BaMnRuP2 (100) surface (space group #119), slab thickness = 5.8 Å by PBEsol+DMFT -> highest long-lived on-site d-electron moment in the paramagnetic (PM) phase 3.152 Bohr magnetons, largest instantaneous d-electron local moment 3.362 Bohr magnetons
Rb2CrF5 (space group #123) by PBEsol+DMFT -> highest long-lived on-site d-electron moment in the paramagnetic (PM) phase 2.925 Bohr magnetons, largest instantaneous d-electron local moment 3.008 Bohr magnetons
VCoNi3Si7 (space group #38) by PBEsol+DMFT -> highest long-lived on-site d-electron moment in the paramagnetic (PM) phase 0.483 Bohr magnetons, largest instantaneous d-electron local moment 1.982 Bohr magnetons
zinc gallium oxide spinel, vanadium substitutional on Zn, site fraction 1/4 by PBEsol+DMFT -> highest long-lived on-site d-electron moment in the paramagnetic (PM) phase 2.883 Bohr magnetons, largest instantaneous d-electron local moment 2.956 Bohr magnetons
FePt2Ni, (100)-oriented slab, approximately 9 Å thick, with Mn on the outermost Fe sites by PBEsol+DMFT -> highest long-lived on-site d-electron moment in the paramagnetic (PM) phase 4.100 Bohr magnetons, largest instantaneous d-electron local moment 4.178 Bohr magnetons
manganese(II) orthogermanate (Mn2GeO4) (space group #55), (010) surface plane, slab thickness = 9.3 Å by PBEsol+DMFT (remark: not the ground state) -> highest long-lived on-site d-electron moment in the paramagnetic (PM) phase 4.836 Bohr magnetons, largest instantaneous d-electron local moment 4.852 Bohr magnetons
Hf2RhAu3 (110) surface (space group #99), slab thickness = 4.9 Å by PBEsol+DMFT -> highest long-lived on-site d-electron moment in the paramagnetic (PM) phase 0.014 Bohr magnetons, largest instantaneous d-electron local moment 1.190 Bohr magnetons, ratio of the quasiparticle effective mass to the band mass 1.013
Ba3FeSn2O9 (space group #164), point defect Ca_Ba (site 2 of 2), site fraction 1/9 by PBEsol+DMFT -> highest long-lived on-site d-electron moment in the paramagnetic (PM) phase 3.934 Bohr magnetons, largest instantaneous d-electron local moment 4.070 Bohr magnetons
Ti3Ag3S8 (space group #166) by PBEsol+DMFT -> highest long-lived on-site d-electron moment in the paramagnetic (PM) phase 0.073 Bohr magnetons, largest instantaneous d-electron local moment 1.450 Bohr magnetons
Co2Sb3 (space group #167) by PBEsol+DMFT -> highest long-lived on-site d-electron moment in the paramagnetic (PM) phase 0.140 Bohr magnetons, largest instantaneous d-electron local moment 1.348 Bohr magnetons, ratio of the quasiparticle effective mass to the band mass 1.270
MoVSe3Te (space group #156), point defect Bi_V, site fraction 1/4 by PBEsol+DMFT -> highest long-lived on-site d-electron moment in the paramagnetic (PM) phase 0.694 Bohr magnetons, largest instantaneous d-electron local moment 1.956 Bohr magnetons
zeta′-Au5Sn, vanadium substitutional on Au (next to 9 Au and 3 Sn), site fraction 1/20 by PBEsol+DMFT -> highest long-lived on-site d-electron moment in the paramagnetic (PM) phase 3.322 Bohr magnetons, largest instantaneous d-electron local moment 3.527 Bohr magnetons
ZnIn2MnO6 (space group R3), Pb substituting for In (site 1 of 2), 1 in 8 by PBEsol+DMFT -> highest long-lived on-site d-electron moment in the paramagnetic (PM) phase 2.974 Bohr magnetons, largest instantaneous d-electron local moment 3.171 Bohr magnetons
Hf3RhCo2 (space group P4/mmm), neutral Co-on-Hf antisite (8-fold site), 24-atom cell by PBEsol+DMFT -> highest long-lived on-site d-electron moment in the paramagnetic (PM) phase 1.424 Bohr magnetons, largest instantaneous d-electron local moment 1.821 Bohr magnetons
MgLa2MoO6 (space group #148) by PBEsol+DMFT -> highest long-lived on-site d-electron moment in the paramagnetic (PM) phase 1.722 Bohr magnetons, largest instantaneous d-electron local moment 2.100 Bohr magnetons
β-dialuminium titanium pentaoxide (space group #63), point defect Fe_Al, site fraction 1/12 by PBEsol+DMFT -> highest long-lived on-site d-electron moment in the paramagnetic (PM) phase 4.671 Bohr magnetons, largest instantaneous d-electron local moment 4.702 Bohr magnetons